Computed values

dissociation of adsorbed CH3CCHCCH2 into CH3CCHCCH* and H* on Si-terminated NiSi2(111) | harmonic transition-state theory on optB88-vdW//rev-vdW-DF2 (remark: the same calculation in rev-vdW-DF2 missed its lab check on barriers) | log10 of the forward rate constant in s⁻¹ (200 °C): 0.4 | log10 of the forward rate constant in s⁻¹ (300 °C): 2.7 | log10 of the forward rate constant in s⁻¹ (400 °C): 4.3 | log10 of the backward rate constant in s⁻¹ (300 °C, per site at unit coverages): 6.7
the gas-phase dissociation CoF4⁺ → CoF3 + F⁺ | ωB97M-V//ωB97X-D3(BJ) (remark: not checked against measurements; the double hybrid and the other functionals disagree; a ground state's spin is unsure) | dissociation energy at 0 K: 4.78 eV
MoOCl4* → MoOCl3* + Cl* on Mo(110) already carrying 10.7 × 10¹⁴ O adatoms/cm², 1.12 nm² of surface per periodic cell | rev-vdW-DF2 (remark: this method missed its lab check on clean surfaces' barriers; the layer has a lower arrangement that the search missed; the barrier may be far too high, as the path may not begin at the reactant's lowest pose; the layer rearranges into a higher form than its reference, and a lower one may exist; a lower path, on which other bonds change too, may exist; the clean surface's value is doubtful) | energy of the transition state less that on the clean surface, both relative to the gas: 3.57 eV
a-In-Zn-O (cation ratio In:Zn = 5:1), O atom (bonded to 5 In; 3.96 Å from the defect) at interstitial H (charge +1; as a hydroxyl; nearest metals In at 2.6 Å, In at 2.7 Å, In at 2.7 Å, In at 2.8 Å and In at 3.0 Å) | r2SCAN (remark: such values missed their lab check; a learned potential made the glass) | quadrupole coupling C_Q of ¹⁷O: -1.95 MHz | field-gradient asymmetry η: 0.34
gaseous MoO2Cl(OH), name: chloro(hydroxo)dioxomolybdenum | B2GP-PLYP-D3(BJ)//ωB97X-D3(BJ) (remark: not checked against measurements) | adiabatic ionization energy: 11.52 eV | vertical electron affinity: 0.75 eV | adiabatic electron affinity: 1.87 eV | anion vertical detachment energy: 2.56 eV
an uncharged 180° domain wall in an NbOI2-type monolayer of NbOI2, at +4% strain along the metal-oxygen chain axis with the other axis held, started within a pair of chains, two walls per 4 cells | LDA (remark: not checked against measurements; the wall may be at a saddle, and functionals differ widely) | wall energy (negative if stripes are preferred): 1.30 meV/Å | wall width (from the steepest gradient between rows): 3.1 Å | peak polar displacement between the walls as a share of the uniform layer's: 1
pair of neutral Co and Tc atoms in vacuum, lowest electronic state found, relative to the separated-atom limit | scalar-relativistic ωB97M-V (remark: not checked against measurements) | interaction energy (2 Å apart): -0.701 eV
a 3-atom Au cluster on Cu(100), lowest heaped or upright form | r²SCAN+rVV10 | shortest Au-Au distance within the cluster: 2.62 Å | shortest distance to a surface Cu atom: 2.53 Å | net Bader charge on the cluster: -0.77 e | net Hirshfeld spin moment on the cluster: 0.0 μB | adhesion energy against the free cluster frozen in this shape (positive if bound): 6.65 eV
Si–N bond rupture upon HF attack on the silicon nitride model compound Si(NH2)2F-NHSiH3 in aqueous media, 1 further explicit water, etchant at 1 mol/L, associative path | ωB97M-V/C-PCM//B3LYP-D4 (remark: this method missed its lab check; probably overstates the barrier, as another protonated group would leave first; ωB97M-V's Si-N barriers are far below those from measured etch rates) | Gibbs energy barrier at 25 °C (largest rise from the reactants or any minimum reached first): 84.0 kJ/mol | log10 of the Eyring rate per bond in s⁻¹ (25 °C, 1 mol/L of etchant): -1.9
a-In–Ga–Zn–O with cation ratio In:Ga:Zn = 5:1:3, O atom (bonded to 3 In; 2.92 Å from the defect) at interstitial H (charge -1; as H on metal; nearest metals In at 1.8 Å, In at 2.3 Å, In at 2.4 Å, Zn at 2.7 Å and In at 3.4 Å) | HSE06 on r²SCAN geometries (remark: such values missed their lab check; a learned potential made the glass; usually not the lowest form at this charge; includes a lasting rearrangement of the glass) | quadrupole coupling C_Q of ¹⁷O: 5.39 MHz
self-trapped holes (a peroxide at charge +2) in amorphous InGaZnO4, on atoms within a few Å of an O site at the top of the valence band, originally bonded to Ga at 1.87 Å, Zn at 1.94 Å, Zn at 2.07 Å, Fermi level at the conduction band minimum, against the perfect film | r2SCAN (remark: a learned potential made the glass; not checked against measurements, and a related check on crystals missed; a single hole may be bound too weakly; one site in one model; the holes would rather be in the valence band) | formation energy (charge +1): 1.44 eV
Re(0001) at a terrace loading of 3.8 Cl/nm², etch step *ReO3 + *Cl → ReO3Cl(g) (the Re is an adatom, and takes Cl from the terrace), simulation cell with a 1.05 nm² cross-section parallel to the surface | r²SCAN+rVV10 (remark: other bonds change too) | Bader charge of the reacting Cl atom at the transition state: -0.56 e
bare tetragonal SrTiO3(001), TiO2-ended, etch step CF3I(g) → CF3 (on 1 O and 1 Ti) + I (on 1 Ti) (CF3I breaking its C-I bond), 1.21 nm² cell | RPBE//r²SCAN+rVV10 (remark: not checked against measurements) | activation barrier (from the adsorbed state): 2.14 eV | transition-state energy (relative to the separated reactants): 2.38 eV | reverse barrier: 3.83 eV | overall barrier (largest rise from any state to a later one): 2.38 eV
corundum (Al2O3), vacant aluminum site, charge -1, spin 1, about C1 symmetry, nucleus: Al with 6 O at 1.83 to 1.99 Å, 1.93 Å from the atom with the most spin | PBEsol on HSE06 geometries | quadrupole coupling eQVzz/h of ²⁷Al: 3.17 MHz | net spin on the atom (in its Voronoi cell): -0.003 electrons
gaseous TaO(OH)3, name: trihydroxooxotantalum | ωB97M-V//ωB97X-D3(BJ) | change in the cation's energy on relaxing from the neutral's geometry: -1.44 eV
electron-capture-induced dissociation of vapor-phase Ga(NH2) into NH2 and Ga⁻ | r²SCAN-D4//ωB97X-D3(BJ) (remark: not checked against measurements; an atom's spin-orbit lowering may be too small) | thermochemical threshold energy at 0 K: 3.15 eV
aqueous cleavage of the Si-C bond of Si(OH)3-CH=CH2 (a cluster model of a low-k film, as made or after a plasma) by OH⁻, associative attack at 1 molar etchant, with 3 more water molecules included explicitly | r²SCAN-D4/SMD//B3LYP-D4 (remark: this method missed its lab check; the change with temperature is unreliable; B3LYP-D4 and ωB97M-V disagree, so the saddle may be misplaced) | log10 of the Eyring rate per bond in s⁻¹ (80 °C, 1 mol/L of etchant): -4.1
W64B20N16, amorphous phase, spin polarization not included | r2SCAN (remark: a learned potential made the glass) | mean Bader charge of B: -0.95 e | mean Bader charge of N: -1.54 e | mean Bader charge of W: 0.70 e
amorphous In2O3, In atom (bonded to 5 O and 1 H; to 6 O without the defect; 2.10 Å from the defect) at an O vacancy holding two H (charge +2; as one H on metal and a hydroxyl; the missing O was bonded to 4 In; nearest metals In at 2.1 Å, In at 2.5 Å, In at 2.8 Å, In at 2.9 Å and In at 3.5 Å) | r2SCAN (remark: such values missed their lab check, which had only other elements; a learned potential made the glass) | quadrupole coupling C_Q of ¹¹⁵In: -196 MHz | field-gradient asymmetry η: 0.74
clean Si(100)-p(2×2) surface with asymmetric dimers, Cl atom (bonded to Al, and to Si of the surface; one of 2 alike) of intact adsorbed AlMeCl2, at a coverage of 0.85/nm² | PBEsol ΔSCF on r²SCAN+rVV10 geometries (remark: its lab check passed, but had no case like this; at best metastable, as a reacted form is lower) | core-level Cl 2p3/2 binding energy (from the vacuum level of the adsorbate-free surface, calibrated to one measured line): 204.75 eV
an O vacancy with added H and F near the interface of amorphous SiO2 on amorphous InGaZnO4, 5.6 Å into the amorphous SiO2 from interface 1 | HISS (remark: one site in one model; not checked against measurements) | binding energy (positive if bound) relative to a free H atom and a free F atom (charge +2 before and after): 8.04 eV | binding energy (positive if bound) relative to a free H atom and a free F atom (charge 0 before and after): 7.78 eV | binding energy (positive if bound) relative to a free H atom and a free F atom (Fermi level at the VBM of amorphous InGaZnO4): 8.04 eV | binding energy (positive if bound) relative to a free H atom and a free F atom (Fermi level at mid-gap of amorphous InGaZnO4): 8.04 eV | binding energy (positive if bound) relative to a free H atom and a free F atom (Fermi level at the CBM of amorphous InGaZnO4): 8.04 eV
O_i in a-In-Zn-O (In:Zn = 1:2), at a site where it rests at charge 0 as a peroxide ion, with O bonded to Zn at 2.00 Å, Zn at 2.07 Å, In at 2.24 Å, and O bonded to In at 2.19 Å, In at 2.51 Å | r2SCAN (remark: a learned potential made the glass; not checked against measurements, and a related check on crystals missed; one site in one model) | transition level above valence band (0/-2): 0.47 eV
gas-phase metathesis of In(CH3)3 with SiH3N(CH3)2 to form In(N(CH3)2)(CH3)2 and SiH3CH3 | ωB97X-D3(BJ) | reaction entropy at 298 K and 1 bar: -31.2 J/(mol K) | zero-point contribution to the reaction enthalpy: 1.7 kJ/mol
Si–O bond-breaking reaction of Si(OH)3-OHf(OH)3 (a molecular model of hafnium silicate) with HF and H3O⁺ acting together in water, microsolvated by 3 additional H2O, c(preassociated etchant) = 1 mol/L, associative path | ωB97M-V/SMD//B3LYP-D4 (remark: this method missed its lab check; the change with temperature is unreliable; the metal has fewer neighbors than in many solids, so may react far more easily than its film; the metal may hold too few waters; forms with a further bridge, which can be much lower, were left out) | Gibbs energy barrier at 80 °C (largest rise from the reactants or any minimum reached first): 60.8 kJ/mol | log10 of the Eyring rate per bond in s⁻¹ (80 °C, 1 mol/L of preassociated etchant): 3.9
gaseous CH2SiH3, name: silylmethyl radical | ωB97M-V//ωB97X-D3(BJ) (remark: not checked against measurements) | vertical ionization energy: 9.30 eV | adiabatic ionization energy (the cation is rearranged): 6.86 eV | vertical electron affinity: 0.72 eV | anion vertical detachment energy: 1.31 eV
monoclinic Hf0.5Zr0.5O2, space group P21/c, doped with gallium (12.5% of cation sites) and containing 3.12% compensating oxygen vacancies, in-plane lattice fixed to the polar phase's (001) plane at -2% biaxial strain, most stable orientation of this phase, one Hf14Zr14Ga4O62 special quasirandom structure | r²SCAN+rVV10 | effective coordination number of Ga: 5.1 | mean bond length of Ga: 1.947 Å | effective coordination number of Hf: 6.5 | mean bond length of Hf: 2.105 Å | effective coordination number of Zr: 6.3 | mean bond length of Zr: 2.112 Å
α-quartz SiO2 (#154), substitutional iridium impurity at the silicon site, defect charge of +1 | r2SCAN | Bader charge of O (one atom 3.5 Å from the defect's centre): -1.61 e | Bader charge of O (mean over 2 atoms 3.6 Å from the defect's centre): -1.61 e | Bader charge of O (one atom 3.7 Å from the defect's centre): -1.62 e | Bader charge of O (one atom 3.9 Å from the defect's centre): -1.61 e
fcc Rh(111) with a flat, clean surface, 100 Å² surface cell | r²SCAN + Boltzmann transport (remark: this method missed its lab check) | diffuseness 1 - p of electron scattering (share of drift momentum lost, 0 if specular): 0.634 | added resistivity times thickness per surface of a thick film: 3.29 μΩ cm nm | diffuseness 1 - p of electron scattering (share of drift momentum lost, 0 if specular) (before relaxation): 0.634 | added resistivity times thickness per surface of a thick film (if it were fully diffuse): 5.19 μΩ cm nm
pristine TiN (100) facet, C atom (bonded to H and 2 N) of intact adsorbed imidazole, at a coverage of 0.86/nm² | r²SCAN on r²SCAN+rVV10 geometries | Bader charge of C (ground state): 1.03 e
polar orthorhombic (Pca21) Hf0.5Zr0.5O2 with Ni on 9.38% of the cation sites and compensating vacancies on 4.69% of the O sites, stress-free, one quasi-random Zr15Hf14Ni3O61 cell, single domain, axis 1 the long one and 3 along the polarization as counted from fluorite | PBEsol (remark: not checked against measurements; the gap is narrow, which makes responses unsure) | elastic constant C11: 323 GPa | elastic constant C22: 331 GPa | elastic constant C33: 332 GPa | elastic constant C23: 115 GPa | elastic constant C13: 108 GPa | elastic constant C12: 131 GPa
one Ne atom on free-standing monolayer 1T-HfS2 with one S vacancy in the upper face, in its physisorption well on the upper side | r²SCAN+rVV10 | height above the sheet's mid-plane: 2.12 Å | lateral distance from the defect's centre: 0.00 Å | Bader charge of Ne: -0.03 e | shortest distance from the guest Ne to the sheet's Hf: 3.34 Å | largest displacement of an atom of the sheet: 0.01 Å | net spin moment: 0.00 μB
gas-phase dissociation GeH2(SMe2) → GeH2 + Me2S | r²SCAN-D4//ωB97X-D3(BJ) (remark: not checked against measurements) | bond dissociation energy at 0 K: 1.16 eV